* OH-covered m-HfO₂(1̄11) (terminal hydroxyls: 2.3 nm⁻², bridging hydroxyls: 2.3 nm⁻²), butanethiol adsorbed, 1.31 nm² cell: transition-state theory on HSE06-D3(BJ)//r2SCAN+rVV10 (remark: not checked against measurements) Arrhenius activation energy of molecular desorption (250 °C) 1.26 eV, log10 of the rate constant of molecular desorption in s⁻¹ (150 °C) 3.0, log10 of the rate constant of molecular desorption in s⁻¹ (250 °C) 5.9, log10 of the rate constant of molecular desorption in s⁻¹ (350 °C) 7.8, log10 of the rate constant of molecular desorption in s⁻¹ (450 °C) 9.2